| crystal | symmetry | system | theory | E_vac − E_VBM [eV] |
|---|---|---|---|---|
| NdBr3 | Cmcm, no. 63 | 2D form, 2 ML | rVV10 | 6.7 |
| β-InSe | P6_3/mmc, no. 194 | 2D form, 2 ML | HSE06@PBE | 6.0 |